Computed values

formula  symmetry  theory  result
barium tetrafluorostannate  Cmcm, #63  DFT-r2SCAN  F 2p electron count per atom (filled states) 5.7; fluorine 2p band centre (filled states only, valence band top at zero) -3.16 eV
MnPPd  P-62m, #189  DFT-r2SCAN  shortest Mn–P distance 2.33 Å; shortest Pd–P distance 2.47 Å
La4O4S3  Amm2, #38  DFT-r2SCAN  effective mass of holes in the b direction 0.84 m0; effective hole mass along the crystallographic c axis 4.4 m0; hole effective mass along [100] 4.6 m0
Ba2HO3Sc  P4/nmm, #129  r²SCAN with spin–orbit coupling  valence-band spin splitting 0.00 meV; VB spin-splitting coefficient α 0.00 eV Å; conduction-electron spin splitting 0.00 meV; conduction-band spin-splitting coefficient α 0.00 eV Å
CoCs2F6Sr  Fm-3m, #225  r²SCAN+U  hull distance 14 meV per atom; volumetric mass density 4.89 g/cm³
Ba3Ge4Pd2  C2/m, #12  DFT-r2SCAN  enthalpy of formation -0.7 eV atom⁻¹
C8H8Cl2N2  P21/c, #14  r²SCAN+rVV10  theoretical min. direct gap 3.54 eV
ordered CuGeAs0.5P1.5  C2, #5  DFT-r2SCAN  mean Bader basin volume V_Bader of Cu 14.3 Å³; mean Bader basin volume V_Bader of Ge 17.3 Å³; mean Bader basin volume V_Bader of As 23.9 Å³; mean Bader basin volume V_Bader of P 22.1 Å³
HfN2Nb  Pbcm, #57  DFT-r2SCAN  ratio of absorption cross-section to particle volume for a small sphere suspended in water at wavelengths of 400 to 700 nm 13 μm²/μm³; ratio of absorption cross-section to particle volume for a small sphere suspended in water at wavelengths of 700 to 1350 nm 9.2 μm²/μm³
In2Mg4Sn3  P-1, #2  DFT-r2SCAN  In 5s partial density of states at the Fermi level per eV per In atom 0.12; In 5p partial density of states at the Fermi level per eV per In atom 0.39; Sn 5s partial density of states at the Fermi level per eV per Sn atom 0.072; Sn 5p partial density of states at the Fermi level per eV per Sn atom 0.47
Eu2AmTaO6  P21/c  DFT-r2SCAN  shortest Ta–O distance 2.00 Å; shortest Am–O distance 2.35 Å; shortest Eu–O distance 2.42 Å
IrNb3S8  C2/m, #12  r²SCAN+rVV10  real dielectric function ε1(633 nm) 5.3; imaginary part of the dielectric constant at a wavelength of 633 nm 7.7
C4Ca3Ru  C2/m, #12  DFT-r2SCAN  real dielectric function ε1(633 nm) 11; imaginary part of the dielectric constant at a wavelength of 633 nm 9.5
AgIrZn4  C2/m, #12  DFT-r2SCAN  mean Bader basin volume V_Bader of Ir 19.4 Å³; mean Bader basin volume V_Bader of Ag 17.6 Å³; mean Bader basin volume V_Bader of Zn 12.3 Å³
Tl5LaCl8  I-4  r²SCAN+rVV10  avg. Bader charge (Tl) 0.74 e; avg. Bader charge (La) 2.12 e; avg. Bader charge (Cl) -0.73 e
Ca7Ge2NbN9  P21/m  DFT-r2SCAN  bandgap pressure coefficient αP 0.3 meV/GPa; theoretical volume deformation potential of the band gap aV -0.02 eV; theoretical rate of change of the minimum vertical gap with the natural logarithm of volume -0.09 eV; inverse volume compressibility 98.3 GPa